Crystal; System; Functional; Remark; Energy relative to H on the surface [eV]
subsurface interstitial H under the Si-terminated C49-TiSi2(021) surface; axes a < c < b, the most weakly bound atom of an adsorbed layer of 9.8 H atoms/nm² (8 per cell), with the others left on the surface, most stable site 2.37 to 4.73 Å deep; RPBE on rescaled rev-vdW-DF2 geometries; "the same calculation in rev-vdW-DF2 missed its lab check on pure metals; the real surface would probably be partly covered by its own adatoms; metastable, as a structure with another adatom moved lies lower"; 1.20